First-principles data

r2SCAN with HSE06's shift predicts that melt-quenched amorphous silicon phosphorus zinc lanthanum oxide (P/(Si+P+Zn+La) = 0.21, Zn/(Si+P+Zn+La) = 0.09, La/(Si+P+Zn+La) = 0.07) (remark: a learned potential made the glass) has a n at 633 nm of 1.539. r2SCAN gives amorphous Zn46In33Si21 oxide (remark: a learned potential made the glass) a static dielectric constant ε0 of 13.0. r2SCAN+rVV10 predicts that amorphous B70Ca30 oxide (remark: a learned potential made the glass) has a mass density (ρ) of 2.534 g cm⁻³, an E-modulus of 61.9 GPa, a mean cation coordination number of 4.24, a mean bond length of 1.876 Å and a formation energy of -2.82 eV/atom. r2SCAN gives amorphous Si77Y23 oxynitride with 59% N (remark: a learned potential made the glass) a static dielectric constant ε0 of 10.2.